First-principles data

Task: estimate the r²SCAN result for chromium hopping between interstitial positions in polar orthorhombic hafnium oxide (3+ charge state, unpaired electrons: 3) (remark: this method missed its lab check).
Answer: migration barrier (along [0 0 1]) 3.29 eV